Computed values

According to r2SCAN+rVV10, Pca21-phase ZrO2 with Ce on 6.25% of cation sites, the Ce dopants taking adjacent cation planes normal to the polar phase's c axis in succession (no external stress, supercell composition Zr30Ce2O64) has an effective coordination number of Ce of 6.7, a mean bond length around Ce of 2.262 angstrom, an effective coordination number of Zr of 6.7, a mean bond length around Zr of 2.149 angstrom, an effective coordination number of O of 3.4 and a mean bond length around O of 2.153 angstrom.